First-principles data

r2SCAN+D3(BJ)-ATM predicts that a sulfur atom occupying a bromine lattice site in Ba3InSe4Br in Fmmm, No. 69 (1 out of 4) has a substitution energy of 2.51 eV.

PET-MAD-S 1.6 (machine-learned potential) gives a calcium atom occupying a strontium lattice site in SrP4 in P-1, No. 2 (1 out of 6) a substitution energy of 0.06 eV.

r2SCAN+SOC predicts that a mercury atom occupying a gallium lattice site in Mg5GaSn in P4/mmm, No. 123 (1 out of 8) has a substitution energy of -0.41 eV.

HSE06 predicts that an indium atom occupying a silicon lattice site in PtNiSi in P4/nmm, No. 129 (1 out of 8) has a substitution energy of 1.70 eV.

HSE06 gives a lead atom occupying a cobalt lattice site in C15 TiCo2 (1 out of 16) (remark: doubtful: the cells may be in different spin or electronic states, so their differences needn't come from the stated change) a substitution energy of -10.67 eV.

r2SCAN gives an arsenic atom occupying a tellurium lattice site (next to 3 Sb) in a sheet of ScSbSe2Te (1 out of 6) a substitution energy of 0.58 eV.

r2SCAN+SOC gives a lead atom occupying a silver lattice site in Ba4AgIn in P4/mmm, No. 123 (1 out of 4) (remark: doubtful: it includes the strain energy of another functional's geometry) a substitution energy of -1.64 eV.

MACE-MPA-0 (machine-learned potential) gives a lead atom occupying a platinum lattice site in damiaoite (PtIn2) (1 out of 8) a substitution energy of 2.10 eV.

PBEsol gives an indium atom occupying a tin lattice site in Cu2HgSnSSe3 in Cm, No. 8 (1 out of 4) a substitution energy of -0.25 eV.

mBEEF gives a copper atom occupying a magnesium lattice site in ordered Mg0.25Cd0.75S in P3m1, No. 156 (1 out of 4) (remark: doubtful: it includes the strain energy of another functional's geometry) a substitution energy of 3.65 eV.

LDA predicts that Al substituting for In (site 1 of 2) in CdIn2S2Se2 in C2 (1 in 10) (remark: doubtful: it includes the strain energy of another functional's geometry) has a substitution energy of -1.13 eV.

LDA predicts that Cl substituting for Se (site 1 of 4) in TaWS2Se2 in Pm (1 in 8) (remark: doubtful: it includes the strain energy of another functional's geometry) has a substitution energy of -0.41 eV.

r2SCAN gives As substituting for Te in a sheet of Hf2S3Te (1 in 6) a substitution energy of 1.20 eV.

WC gives a molybdenum atom occupying an yttrium lattice site in tetragonal YC2 (1 out of 16) (remark: doubtful: it includes the strain energy of another functional's geometry) a substitution energy of 3.67 eV.

BEEF-vdW predicts that P substituting for C (site 2 of 8) in Hf3Ta4NbC8 in Cm (1 in 24) (remark: doubtful: it includes the strain energy of another functional's geometry) has a substitution energy of 1.20 eV.

PET-OMat-S (machine-learned potential) gives Mo substituting for W in WMnRu2 in Fm-3m (1 in 8) a substitution energy of 0.16 eV.

PET-OMat-S (machine-learned potential) gives a nickel atom occupying a copper lattice site in Ba2Cu2SSe2 in C2/m, No. 12 (1 out of 8) a substitution energy of 0.62 eV.

PET-OMAD-S (machine-learned potential) gives a gallium atom occupying an antimony lattice site in Au2Sb in P6_3/mmc, No. 194 (1 out of 8) a substitution energy of -0.19 eV.

PBEsol predicts that an aluminum atom occupying an indium lattice site (site 1 of 4) in ordered In0.8Ga0.2P0.4Sb0.6 in P1, No. 1 (1 out of 16) has a substitution energy of -0.36 eV.

r2SCAN gives a tantalum atom occupying a bismuth lattice site in MgBi2O6 in P4_2/mnm, No. 136 (1 out of 8) a substitution energy of -7.57 eV.

r2SCAN gives a rubidium atom occupying a strontium lattice site in Sr2CaO3 in P-3m1, No. 164 (1 out of 8) a substitution energy of 5.19 eV.

BEEF-vdW predicts that Mg substituting for V in NbVO5 in Pnma (1 in 4) (remark: doubtful: it includes the strain energy of another functional's geometry) has a substitution energy of 6.40 eV.

LDA predicts that Bi substituting for Sn in Pb3SnS4 in Pm (1 in 4) (remark: doubtful: it includes the strain energy of another functional's geometry) has a substitution energy of 0.51 eV.

r2SCAN-L predicts that a silver atom occupying an iridium lattice site (next to 12 Ir) in NbIr7 in Fm-3m, No. 225 (1 out of 28) (remark: doubtful: it includes the strain energy of another functional's geometry) has a substitution energy of 1.03 eV.

PET-OMat-S (machine-learned potential) predicts that a tungsten atom occupying a molybdenum lattice site (14-fold site) in Mo4Cr3 in Cmmm, No. 65 (1 out of 16) has a substitution energy of 0.03 eV.

LAK predicts that a bromine atom occupying a fluorine lattice site (6-fold site) in Rb2PdF5 in P4/mmm, No. 123 (1 out of 20) (remark: doubtful: it includes the strain energy of another functional's geometry) has a substitution energy of 2.81 eV.

BEEF-vdW gives a hafnium atom occupying a zirconium lattice site in Zr2PtSi2 in C2/m, No. 12 (1 out of 14) (remark: doubtful: it includes the strain energy of another functional's geometry) a substitution energy of 0.24 eV.

HSE06 gives S substituting for As in Cs2GeAs2 in Ibam (1 in 12) a substitution energy of -0.36 eV.

r2SCAN+rVV10 predicts that a platinum atom occupying a zirconium lattice site in baddeleyite (ZrO2) (1 out of 8) (remark: doubtful: it includes the strain energy of another functional's geometry) has a substitution energy of 10.54 eV.

LDA gives a silicon atom occupying a thallium lattice site in Cu2TlInS4 in I-4, No. 82 (1 out of 4) (remark: doubtful: it includes the strain energy of another functional's geometry) a substitution energy of -0.16 eV.

r2SCAN gives a carbon atom occupying a nitrogen lattice site (site 1 of 4) in ordered Sc0.5Al0.5N in C2/m, No. 12 (1 out of 16) a substitution energy of 4.34 eV.

r2SCAN predicts that a bismuth atom occupying a tin lattice site (site 2 of 2) in ordered Sn0.5Ge0.5O2 in Pmmm, No. 47 (1 out of 6) has a substitution energy of 4.07 eV.